DFT results

Task: estimate the PBEsol on HSE06 geometries result for the germanium–sulfur complex (Ge(Al)–S(N)) in wurtzite AlN [P6_3mc] (charge +1, spin 1/2, about Cs symmetry) (remark: this charge is never the stable one).
Answer: N↑ − N↓ summed over all Al atoms 0.19 electrons, N↑ − N↓ summed over all Ge atoms 0.31 electrons, N↑ − N↓ summed over all N atoms 0.50 electrons and N↑ − N↓ summed over all S atoms 0.00 electrons